According to RPBE//r2SCAN+rVV10, the etch step (*O)SiF3 + CH3F(g) → *OCH3 + SiF4(g) (CH3F breaking the last Si-O back bond; once the site has reacted with 1 HF) on F/SiO<sub>2</sub>(0001) (α-quartz, F coverage 9.7 nm⁻²) (1.44 nm² supercell) (remark: not checked against measurements) has an E<sub>ads</sub> of the reactant (negative if bound) of 0.04 eV.